formula; symmetry; method; remark; mixing energy relative to Sc₂LiGa₂ and Sc₂LiAl₂ in the P4/mbm structure [meV atom⁻¹]
Sc4Li2AlGa3; Amm2; WC; doubtful: it includes the strain energy of another functional's geometry; 1.164